Simulation summary

Formula & Space group & System & Method & Remark & Result & measured \\
\hline
calcium metavanadate & C2/m & - & DFT (PBE) & it relaxed far from the starting structure; of the electrons alone, at long wavelengths & refractive index 1.93; optical birefringence 0.310 & - \\
RbBiGeS$_{4}$ & P2$_{1}$/c & after r2SCAN+rVV10 structural relaxation & G0W0@HSE06 & - & computed VBM–CBM gap 3.1 eV & RbBiGeS4 (monoclinic): band gap = 2.23 eV \\